Formula; Space group; Case; Theory; Remark; Result; observed
SnGe3Si2N8; Pm; -; PW91; -; "calculated widest DOS gap near the Fermi level E_F 2.239 eV; calculated highest occupied to lowest unoccupied eigenvalue gap 2.239 eV"; -
Si11C; Cm; neutral O interstitial, 36-atom cell, Si-rich; revPBE; doubtful: it includes the strain energy of another functional's geometry; E_form -2.1 eV; -
γ-PtBi2; -; V_Bi^0 (site 3 of 3), Pt-rich limit, 27-atom supercell; MACE-MPA-0 (machine-learned potential); -; E_form 0.7 eV; -
Co1 Se1 (11-20); P63/mmc, #194; slab thickness = 7.1 Å; PBE; -; electron work function 4.5 eV; -
CuPt-ordered Ga2PAs (11-20); R3m, #160; slab thickness = 4.0 Å; PBE; -; E_surf 0.5 J/m²; -
BeCl2; P-3m1; sheet, 1 layer; PET-OMat-S+D3(BJ) (machine-learned potential); -; cleavage energy E_cl 0.2 J/m²; -
HfZrN2; P-6m2; -; PBE; -; average DOS within approximately ±0.4 eV of the Fermi level 0.264 states/eV per atom; -
wurtzite AgBr (11-20); -; slab thickness = 4.4 Å; LDA; -; electron affinity (EA) 4.1 eV; AgBr (Fm-3m): electron affinity 3.5 eV (approximate value)